compound	symmetry	theory	remark	result
TlSrScBr6	P-31c	r²SCAN + spin-orbit coupling	-	hole-band spin splitting 0.00 meV; valence-band spin-splitting strength αv 0.00 eV Å; SOC-induced conduction-band spin splitting 0.00 meV; SOC-induced spin-splitting parameter α (conduction band) 0.00 eV Å
Li3ReH8	Cm	DFT (r2SCAN)	-	E_form -0.34 eV/atom
C2O3F6	P-1	r²SCAN+rVV10	-	hole eff. mass (2° from [10−1]) 11 mₑ
Tl3PaPu3Se8	R-3m	r²SCAN+rVV10	-	energy above the hull (EAH) 20 meV/atom; cohesive energy 4.54 eV/atom; D_calc 7.72 g/cm3; ΔHf (incl. SOC) -1.384 eV/atom
C20H10ClN5OS	P-1	r²SCAN+rVV10	-	number of electrons in occupied 2p states per N atom 3.4; DOS-weighted average of E − E_VBM over occupied N 2p states -4.44 eV; number of electrons in occupied 3p states per S atom 3.7; DOS-weighted average of E − E_VBM over occupied S 3p states -3.43 eV; number of electrons in occupied 3p states per Cl atom 5.1; DOS-weighted average of E − E_VBM over occupied Cl 3p states -3.34 eV
AgAu3Al	P21/c	DFT (r2SCAN)	-	E_form -0.17 eV/atom
MnTiSe4	P2/m	r²SCAN+rVV10	-	V/N 21.6 A^3/atom
Ti3ZnAl2	P4/mmm	DFT (r2SCAN)	-	ε2^inter(0.5 eV) 52; ε2^inter(0.75 eV) 42; ε2^inter(1 eV) 32; ε2^inter(1.25 eV) 23; ε2^inter(1.5 eV) 22; ε2^inter(2 eV) 17
Pt(NH3)4Cl2·4NH3	P21/c	r²SCAN + spin-orbit coupling	-	r2SCAN-calculated gap including spin-orbit effects 4.14 eV
Ni2VGa	P4/mmm	DFT (r2SCAN)	-	number of electrons in occupied 3d states per Ni atom 8.8; occupied Ni 3d band center relative to the Fermi level -2.50 eV; number of electrons in occupied 3d states per V atom 3.9; occupied V 3d band center relative to the Fermi level -2.14 eV; number of electrons in occupied 4s states per Ga atom 1.1; occupied Ga 4s band center relative to the Fermi level -7.88 eV
ordered Cs1.5K0.5PoO3	P-3m1	r²SCAN+rVV10	-	oxygen electric field gradient (Vzz) 11.7 ×10²¹ V/m²; electric field gradient asymmetry η at the oxygen nucleus 0.15; magnitude of the O quadrupole coupling constant 7.23 MHz; highest ν_NQR(O) 2.16 MHz
Y2MnNi2	Immm	DFT (r2SCAN)	-	worst-axis resistivity scaling figure of merit ρ0 × λ 25.6 ×10⁻¹⁶ Ω m²
Sc2Ag	Pnma	DFT (r2SCAN)	-	V/N 21.7 A^3/atom
DyNpPo4	Imm2	hybrid DFT (HSE06)	4f levels left out	computed VBM–CBM gap 0.00 eV
In3CrO6	R-3	r²SCAN+U	-	electron DOS effective mass 0.25 mₑ; NC (300 K) 3.1e+18 cm⁻³; energy difference from the first conduction band to the next with the same spin 1.85 eV; energy separation to the opposite-spin conduction band minimum 0.01 eV; effective mass of a hole (m*h) 14 mₑ; effective hole mass for density of states calculations 15 mₑ
Y6RuAg5	Cmmm	DFT (r2SCAN)	-	E_form -0.33 eV/atom
Sc3Zn4Ge2	P-62m	DFT (r2SCAN)	-	minimum Zn–Ge interatomic distance 2.55 angstrom; shortest Zn–Zn distance 2.57 angstrom; minimum Sc–Zn interatomic distance 2.81 angstrom
Ni2RhPt	I-4m2	r²SCAN + spin-orbit coupling	-	magnetocrystalline anisotropy energy per unit volume 6.47 MJ/m³; MCA energy 0.69 meV per magnetic atom; anisotropy field 24 T; magnetic hardness parameter κ 4.12; theoretical (BH)_max 95 kJ/m³; μ₀M_spin 0.69 T
Mg3GaN	Pm-3m	DFT (r2SCAN)	-	density of states at the Fermi energy 0.27 per eV per atom
Fr2KVF6	R-3m	hybrid DFT (HSE06)	-	computed minimum direct band gap 3.71 eV; computed E_gap with SO coupling 3.69 eV
Ti4SbAsN2	P-6m2	DFT (r2SCAN)	-	worst-axis resistivity scaling figure of merit ρ0 × λ 16.4 ×10⁻¹⁶ Ω m²
YRuPdSi2	I-4m2	DFT (r2SCAN)	-	ε2^inter(3 eV) 9.0; ε2^inter(5 eV) 7.0
Ra2AmOsO6	Fm-3m	DFT (r2SCAN)	-	density of states at the Fermi energy 0.052 per eV per atom
ZnMnO2	Pna21	r²SCAN+U	-	spacing between the uppermost valence band and the next one of like spin 0.00 eV
Pb3EuI8	R-3m	r²SCAN+rVV10	-	unsigned on-site spin magnetic moment (Eu, w/ SOC) 6.88 Bohr magnetons; total spin magnetic moment with spin-orbit coupling 6.94 μB per formula unit
Sc4CP2	Pbam	DFT (r2SCAN)	-	V/N 17.9 A^3/atom
ScMnCoSi2	I-4m2	DFT (r2SCAN)	-	magnitude of the Mn quadrupole coupling constant 12.3 MHz; highest ν_NQR(Mn) 3.68 MHz; cobalt electric field gradient (Vzz) 4.11 ×10²¹ V/m²; electric field gradient asymmetry η at the cobalt nucleus 0.00; magnitude of the Co quadrupole coupling constant 41.7 MHz; highest ν_NQR(Co) 8.95 MHz
CaZn9In2	R-3m	DFT (r2SCAN)	-	magnitude of the In quadrupole coupling constant 63.5 MHz; highest ν_NQR(In) 10.6 MHz
Y6Co2Pt	Immm	DFT (r2SCAN)	-	unsigned on-site spin magnetic moment (Co, w/ SOC) 1.11 Bohr magnetons; total spin magnetic moment with spin-orbit coupling 0.08 μB per formula unit
LaFeRhSi2	I-4m2	DFT (r2SCAN)	-	rhodium electric field gradient (Vzz) 0.65 ×10²¹ V/m²; electric field gradient asymmetry η at the rhodium nucleus 0.49; silicon electric field gradient (Vzz) 3.06 ×10²¹ V/m²; electric field gradient asymmetry η at the silicon nucleus 0.40
NbVPd2	P4/mmm	DFT (r2SCAN)	-	G-modulus 80.8 GPa; Young's modulus of elasticity 211 GPa; transverse contraction ratio 0.30; D_calc 9.69 g/cm3; bulk modulus under hydrostatic loading 177 GPa; universal anisotropy index A^U 1.8
Pr(HCO2)3	R3m	DFT (r2SCAN)	-	mean Pr Bader volume 16.8 Å^3; mean H Bader volume 4.7 Å^3; mean C Bader volume 5.9 Å^3; mean O Bader volume 14.3 Å^3